Calculated properties

[HSE06 ΔSCF on r2SCAN+rVV10 geometries] hydroxylated (001) face of anatase-phase TiO2 bearing 4.7 terminal OH groups per square nanometer, surface Ti atom (bonded to 6 O; 1.6 Å below the adsorbate-free surface's top heavy atom) beside reacted MeSO3H (split into CH3O3S (on Ti) and H (on O)), areal coverage of 0.78 per square nanometer (remark: its lab check passed, but had no case like this; the real surface's full reconstruction is left out; other products may be lower; less sure for a transition metal in a compound): E_B(Ti 2p3/2) − E_B(substrate Ti 2p3/2) = -0.24 eV